Simulation summary

thermal AB cycle for Ir ALD on Ir(111) (A: (MeCp)Ir(chd), B: HCHO), doses: 10 Pa for 2 s then 100 Pa for 10 s, with 5 s purges, chd: 1,3-cyclohexadiene
functional: a mean-field microkinetic model on r2SCAN+rVV10//rev-vdW-DF2 (worse than guessing on published processes)
remark: this model missed its lab check; the model has no sink for the precursor's carbon, so any that stays limits growth; no growth of Ir, with solid C favoured; that may be false, as this functional puts deposition too far uphill; not yet steady
net Ir growth per cycle (200 °C): 0.00 atoms/nm²